Computed values

According to DFT-PBEsol, CdP2 (I4122) (+1.5% shear strain between [110] and [001]) has a harmonic average of the effective mass of holes over crystal directions of 0.663 m0, a strain energy per atom of 0.641 meV atom⁻¹ and a tangential stress of 0.631 GPa.
At the DFT-r2SCAN level, HfZrTi2O8 (C222) (remark: doubtful) shows a harmonic average of the effective mass of holes over crystal directions of 2.608 m0.
According to revPBE+D3(BJ), Ga4P3As (Cm) (+3% uniaxial strain along [010]) has a harmonic average of the effective mass of holes over crystal directions of 0.180 m0.
According to LDA (VWN), CdZnSSe (Pmm2) has a harmonic average of the effective mass of holes over crystal directions of 0.210 m0.
According to DFT (LDA), Sr2TiSnO6 (P4/mmm) (+2.25% shear, axes [001] and [100]) (remark: doubtful) has a harmonic average of the effective mass of holes over crystal directions of 1.102 m0.
According to DFT (LDA), Ga2PAs (P3m1) (-0.8% [0001] uniaxial strain) has a harmonic average of the effective mass of holes over crystal directions of 0.185 m0, a strain energy per atom of 0.774 meV atom⁻¹ and a stress along the uniaxial loading direction (positive for tension) of -1.393 GPa.
At the DFT-PBEsol level, Sc3TaO7 (Cmmm) shows a harmonic average of the effective mass of holes over crystal directions of 0.718 m0.
At the PBE+D3(BJ) level, InGa2AlAs4 (P-4m2) shows a harmonic average of the effective mass of holes over crystal directions of 0.068 m0.